First-principles data

We ran r2SCAN meta-GGA on intermetallic DyMg2In3 [#123] and found that its density is 6.50 g cm⁻³, its formation energy ΔE_cp relative to the most competing phases is 103 meV per atom and its electronic DOS g(E_F) is 0.43 per eV per atom.
When the barium gallium selenide BaGa2Se4 [#125] is calculated with r2SCAN+rVV10, the volume per atom is 28 Å³/atom.
When the vanadium selenide VSe [#194] is calculated with r2SCAN meta-GGA, the density is 5.86 g cm⁻³, the formation energy ΔE_cp relative to the most competing phases is -107 meV per atom and the atomization energy per atom is 4.66 eV per atom.
When NaInGeSe4 [#14] is calculated with r2SCAN+rVV10, without spin-orbit coupling, at 300 K, the m*_DOS,e is 0.28 m_e and the hole density-of-states effective mass is 3.79 m_e.
When the (012) surface plane of titanium tin oxide Ti7SnO16 [#1] is calculated with r2SCAN meta-GGA, the E_surf is 1.0 J m-2.
When the scandium cobalt telluride Sc12Co6Te [#204] is calculated with r2SCAN meta-GGA, the compression modulus is 77 GPa.
When monoclinic Ga2S3 [#9] is calculated with HSE06 hybrid DFT, the calculated E_g^dir is 2.96 eV. As measured, it has an optical gap of 3.44 eV (α, monoclinic).
We ran r2SCAN meta-GGA on a dilute V solute in FeCo10B3 [Fm-3m] and found that its ΔH_sol(V) is -1.25 eV, its solution enthalpy ΔH_sol of V at the solid solubility limit is 0.05 eV and its change in supercell volume due to one V atom is -1.5 Å^3.